Simulation summary

We ran DFT-PBEsol on the (001) surface of CaNiGa2 (Cmcm) (17.2 Å film) and found that its theoretical band gap is 0.00 eV.
We ran DFT-r2SCAN on Zn7Ta6 (10-11) (R-3m, No. 166) (4.3 Å slab) and found that its mean NN distance is 2.534 Å, its distance between the top and bottom atomic planes of the slab is 3.403 Å and its shortest interatomic distance d_min is 2.466 Å.
When Ge_{In} (site 2 of 3) in In3PAs2 (P21, No. 4) (1 of 12 replaced) is calculated with vdW-DF2 (remark: doubtful: it includes the strain energy of another functional's geometry), the substitution energy is 0.87 eV.
We ran MS-PBEl on InScLa (P4/nmm, No. 129) and found that its density of states within about 0.2 eV of the Fermi energy is 1.523 states/eV per atom.
When Te_{Al} in pseudobrookite-type TiAl2O5 (1 of 12 replaced) is calculated with DFT-HSE06 (remark: doubtful: the cell isn't fully relaxed), the theoretical largest eigenvalue gap in the neighborhood of the Fermi level is 1.826 eV, the theoretical energy gap between occupied and unoccupied states is 1.826 eV, the net spin magnetization integrated over the cell is 1 μ_B and the maximum spin magnetic moment on a single atom is 0.720 μ_B.
We ran DFT-HSE06 on As substituting for S in Y2S2Se (Immm) (1 in 14) (remark: doubtful) and found that its theoretical largest eigenvalue gap in the neighborhood of the Fermi level is 1.045 eV.
We ran DFT-r2SCAN on Al3N2As (P3m1, No. 156) and found that its lattice parameter a is 3.371 Å and its c lattice constant is 16.83 Å.
We ran PBEsol+DMFT on ordered NiS0.5Se1.5 (C2/m, No. 12) and found that its theoretical band gap is 0.00 eV.
We ran DFT-HSE06 on P_{Se} (site 2 of 2) in Pb6SSe2Te3 (P3m1, No. 156) (1 of 8 replaced) and found that its theoretical largest eigenvalue gap in the neighborhood of the Fermi level is 0.772 eV and its theoretical energy gap between occupied and unoccupied states is 0.000 eV.
When NiFeNbMg (F-43m, No. 216) is calculated with BEEF-vdW, the density of states within about 0.4 eV of the Fermi energy is 0.887 states/eV per atom.
When ordered Cd0.8Hg0.2S0.8Se0.2 (010) (Imm2, No. 44) (6.3 Å slab) is calculated with DFT-PBEsol, the theoretical E_g^dir is 1.285 eV.
We ran r2SCAN+D3(BJ)-ATM on V_{O}⁰ (site 9 of 9) in Y2La4O9 (Cm, No. 8) (30-atom cell, chemical potentials of the pure elements) and found that its E_f is 6.70 eV.
When the (010) surface of CdZn3S3Se (Cm) (7.8 Å film) is calculated with DFT-PBEsol, the E_vac − E_VBM is 6.09 eV.
We ran DFT-PBEsol on Bi_{S} (site 2 of 2) in ordered CdS0.5Se0.5 (Pmm2, No. 25) (1 of 6 replaced) and found that its substitution energy is 2.73 eV.
We ran SG4 on Cu2HPS4 (P1, No. 1) and found that its Hill shear modulus is 28.45 GPa, its modulus of elasticity (Hill average) is 71.74 GPa, its Poisson's ratio (Hill) is 0.261, its aggregate compressional wave velocity V_P is 4.868 km/s, its polycrystalline shear wave velocity is 2.769 km/s and its Debye temperature from elastic constants is 363.1 K.
When Ba_{Rb} (site 2 of 2) in ordered Cs0.2Rb0.8I (R-3m, No. 166) (1 of 12 replaced) is calculated with r2SCAN+D3(BJ)-ATM (remark: doubtful: the moment doesn't fit the electron count, so bands are partly filled on this k-mesh), the theoretical largest eigenvalue gap in the neighborhood of the Fermi level is 4.166 eV and the theoretical energy gap between occupied and unoccupied states is 0.000 eV.